Simulation summary

We ran r²SCAN on Hᵢ in Fe₅B₂ (Cmmm) and found that its binding energy of one added H atom is -0.26 eV, its volume that one added H atom takes up is 3.2 Å³, its change of the cell's net moment with one H atom added is 0.39 μB and its net moment lost on adding one H atom is -0.39 μB.
When a (211)-oriented Sc₂CdGe₂ surface (P4/mbm) is calculated with r²SCAN, the surface energy is 1.10 J/m².